Simulation summary

hexagonal WC [P-6m2, No. 187]
functional: DFT (r2SCAN)
formation energy: -0.18 eV/atom
observed: formation enthalpy -9.67 kcal/mol (α, 298.15 K)